Within DD-PBE0 on HSE06 geometries, an interstitial carbon atom (Cᵢ) in monoclinic Ga₂O₃ (charge +3, spin 1/2, about Cs symmetry, nucleus: O with 1 C at 1.37 Å and 2 Ga at 1.97 to 2.15 Å, 1.37 Å from the atom with the most spin, mean of 2 alike) (remark: this charge is never the stable one; the sign means little, as η is near 1) is found to have a ¹⁷O NQCC of 7.87 MHz. Substitutional cadmium on the germanium site (CdGe) in zinc-blende Ge₀.₅Si₀.₅ was studied in DD-RSH-CAM (remark: a charge may not be stable), where its acceptor ionization energy (−/0) equals 0.58 eV, its (−/0) level's depth below the conduction band minimum equals 0.43 eV, its (2−/−) level relative to the valence band maximum equals 0.74 eV and its (2−/−) level's depth below the conduction band minimum equals 0.27 eV. The yttrium–hydrogen complex (Y_Zr–Hᵢ) in ordered Hf₀.₅Zr₀.₅O₂ [Pc] (polar orthorhombic phase, Hf and Zr in alternate (001) planes, charge 0, C1 symmetry, local vibrational mode: the highest of 3, mainly a stretch of O-H) was studied in RPBE at r2SCAN's lattice, where its harmonic wavenumber equals 3482 1/cm. Within HSE06, I on Se's site in free-standing monolayer 2H-WSe2 (remark: such sites, shapes and spins missed their lab check) is found to have a total magnetic moment (spin only) in charge state +1 of 0.0 μB, a separation between the I atom and its closest neighbour, W, for q = +1 of 2.73 Å, a QB(I) at q = +1 of -0.21 e, a total magnetic moment (spin only) in charge state 0 of 1 μB, a separation between the I atom and its closest neighbour, W, for q = 0 of 2.79 Å and a QB(I) at q = 0 of -0.29 e.